Computed values

According to r2SCAN+rVV10, TlYI4 (C2/m, no. 12) has an area-normalized exfoliation energy of 10.7 meV Å⁻², an E_exf of 68 meV per atom and an ionisation energy I of the free-standing layer of 6.09 eV.

At the r2SCAN+U+rVV10 level, chromium(III) iodide (CrI3) (R-3, no. 148) shows an area-normalized exfoliation energy of 13.9 meV Å⁻², an E_exf of 72 meV per atom, an ionisation energy I of the free-standing layer of 6.12 eV and a monolayer electron affinity of 4.74 eV.

According to r2SCAN+rVV10, GaSe2 (Pm, no. 6) has an area-normalized exfoliation energy of 21.0 meV Å⁻², an E_exf of 92 meV per atom, a vacuum level shift ΔE_vac across the layer of 0.03 eV and a monolayer thickness between outermost atomic centers of 3.27 Å.

At the r2SCAN+rVV10 level, Pt2Bi3Te (P-3m1, no. 164) shows an area-normalized exfoliation energy of 52.3 meV Å⁻², an E_exf of 249 meV per atom, a monolayer density of states at the Fermi level of 0.34 per eV per atom, a work function W of the 2D sheet of 3.96 eV and a monolayer thickness between outermost atomic centers of 2.83 Å.

At the r2SCAN+rVV10 level, Ge2As2Te5 (P-3m1) shows an area-normalized exfoliation energy of 20.6 meV Å⁻², an E_exf of 34 meV per atom and an ionisation energy I of the free-standing layer of 4.72 eV.

According to r2SCAN+rVV10, BaAu2Bi4 (Cmmm, no. 65) has an area-normalized exfoliation energy of 36.6 meV Å⁻², an E_exf of 115 meV per atom, a monolayer density of states at the Fermi level of 0.38 per eV per atom, a work function W of the 2D sheet of 4.52 eV and a monolayer thickness between outermost atomic centers of 6.47 Å.

At the r2SCAN+rVV10 level, Cs2ThBr8 (C2/m, no. 12) shows an area-normalized exfoliation energy of 6.9 meV Å⁻², an E_exf of 56 meV per atom and an exfoliation energy from a more stable stacking of 9.2 meV Å⁻².

At the r2SCAN+rVV10 level, TiNbS4 (P2/m, no. 10) shows an area-normalized exfoliation energy of 20.2 meV Å⁻², an E_exf of 67 meV per atom, an exfoliation energy from a more stable stacking of 22.8 meV Å⁻², a monolayer density of states at the Fermi level of 0.38 per eV per atom and a work function W of the 2D sheet of 5.60 eV.